vanadium on W's site beside O on Se's site in free-standing monolayer 2H-WSe2 was studied in rev-vdW-DF2 (remark: a lower bound, as the guest's own compounds aren't counted; not checked against measurements), where its formation energy when neutral (W-rich, with V from bcc V and O from O2 gas) equals -2.87 eV and its formation energy when neutral (Se-rich, with V from bcc V and O from O2 gas) equals -3.61 eV.
vanadium on Mo's site beside O on S's site in free-standing monolayer 2H-MoS2 was studied in DFT-HSE06 (remark: a hybrid suits the metal reservoir poorly; a lower bound, as the guest's own compounds aren't counted; not checked against measurements), where its formation energy when neutral (Mo-rich, with V from bcc V and O from O2 gas) equals -2.42 eV and its formation energy when neutral (S-rich, with V from bcc V and O from O2 gas) equals -3.88 eV.
In on Mo's site in free-standing monolayer 2H-MoTe2 was studied in DFT-HSE06 (remark: not checked against measurements), where its formation energy when neutral (from solid In and bcc Mo) equals 3.18 eV.
Within DFT-HSE06, Cl_S in free-standing monolayer 2H-WS2 under 2% biaxial compressive strain (remark: a lower bound, as the guest's own compounds aren't counted; not checked against measurements) is found to have a formation energy when neutral (W-rich, with Cl from Cl2 gas) of 0.50 eV and a formation energy when neutral (S-rich, with Cl from Cl2 gas) of 1.85 eV.
Nb_Hf point defect in suspended monolayer 1T-HfSe2 was studied in rev-vdW-DF2 (remark: a lower bound, as the guest's own compounds aren't counted; not checked against measurements), where its formation energy when neutral (Hf-rich, with Nb from bcc Nb) equals 2.11 eV and its formation energy when neutral (Se-rich, with Nb from bcc Nb) equals -1.72 eV.
Within rev-vdW-DF2, Si_Sn point defect in suspended monolayer 1T-SnS2 (remark: a lower bound, as the guest's own compounds aren't counted; not checked against measurements) is found to have a formation energy when neutral (Sn-rich, with Si from diamond-structure Si) of -0.09 eV and a formation energy when neutral (S-rich, with Si from diamond-structure Si) of -1.20 eV.
Within rev-vdW-DF2, monolayer 2H-MoSe2:V (free-standing), V on the Mo site with an adjacent vacancy of Se (remark: a lower bound, as the guest's own compounds aren't counted; not checked against measurements) is found to have a formation energy when neutral (Mo-rich, with V from bcc V) of 1.82 eV and a formation energy when neutral (Se-rich, with V from bcc V) of 0.90 eV.
substitutional C on the B site (C_B) in freestanding monolayer h-BN was studied in r²SCAN+rVV10 (remark: not checked against measurements), where its formation energy when neutral (from graphite and α-B) equals 4.47 eV.